Computed values

We ran r2SCAN+U on ZnMnF6 in R-3 and found that its bulk modulus K is 36 GPa. When La2(SO4)3 in R-3c is calculated with r2SCAN meta-GGA, the bulk modulus K is 36 GPa. We ran r2SCAN meta-GGA on CeNiAl in P-62m and found that its bulk modulus K is 97 GPa. We ran r2SCAN+rVV10 on Ba3Au2 in R-3 and found that its bulk modulus K is 25 GPa. We ran r2SCAN+rVV10 on InAsSe in Pnma and found that its bulk modulus K is 23 GPa. When LiCaZn2Ge2 in P-3m1 is calculated with r2SCAN meta-GGA, the bulk modulus K is 58 GPa. We ran r2SCAN+rVV10 on Mn2GeSe4 in Pnma and found that its bulk modulus K is 54 GPa. We ran r2SCAN meta-GGA on Sc10Ga3Sb3 in Pmm2 and found that its bulk modulus K is 80 GPa. When ordered SnTe0.25Se0.75 in Pm is calculated with r2SCAN+rVV10, the bulk modulus K is 29 GPa. We ran r2SCAN meta-GGA on TaFeAs in Pnma and found that its bulk modulus K is 160 GPa. When HoTa3O9 in P21/m is calculated with r2SCAN meta-GGA, the bulk modulus K is 154 GPa. We ran r2SCAN meta-GGA on Ag3Zr2F14 in P-1 and found that its bulk modulus K is 37 GPa. We ran r2SCAN meta-GGA on Ir3Zn in R-3m and found that its bulk modulus K is 295 GPa. We ran r2SCAN meta-GGA on ScPt2In in Fm-3m and found that its bulk modulus K is 158 GPa. We ran r2SCAN meta-GGA on ZrBi in P63/mmc and found that its bulk modulus K is 87 GPa. We ran r2SCAN meta-GGA on MgZn2Se3 in Cc and found that its bulk modulus K is 59 GPa. When Ti6Ge5 in Ibam is calculated with DFT (PBEsol), the bulk modulus K is 142 GPa. When RbPrO2 in R-3m is calculated with r2SCAN meta-GGA, the bulk modulus K is 75 GPa. We ran r2SCAN meta-GGA on Ba2CuO3 in Immm and found that its bulk modulus K is 91 GPa. When Ta18AgGe11 in C2 is calculated with r2SCAN meta-GGA, the bulk modulus K is 206 GPa. We ran r2SCAN meta-GGA on ThTa2O7 in C2/m and found that its bulk modulus K is 187 GPa. We ran r2SCAN meta-GGA on Na2GaBO4 in I-4 (NSP calculation) and found that its bulk modulus K is 108 GPa. We ran r2SCAN+U on cubic CsMnF3 in Pm-3m and found that its bulk modulus K is 68 GPa. We ran r2SCAN meta-GGA on NdFe2Si2 in I4/mmm and found that its bulk modulus K is 121 GPa. When BiSb3 in R-3m is calculated with r2SCAN+rVV10, the bulk modulus K is 38 GPa. When Gd5Ni2Bi in I4/mcm is calculated with r2SCAN meta-GGA, the bulk modulus K is 53 GPa. When CuV2O6 in P-1 is calculated with r2SCAN+U, the bulk modulus K is 43 GPa. We ran r2SCAN+U on Sm2MnTiO6 in P21/c and found that its bulk modulus K is 173 GPa. We ran r2SCAN meta-GGA on WMn3B4 in Pm and found that its bulk modulus K is 255 GPa. When YU2O7 in R-3m is calculated with r2SCAN meta-GGA, the bulk modulus K is 188 GPa. When ordered BeSe0.5S0.5 in P-4m2 is calculated with r2SCAN+rVV10, the bulk modulus K is 90 GPa. When NaYMo2O8 in I-4 is calculated with r2SCAN meta-GGA, the bulk modulus K is 85 GPa.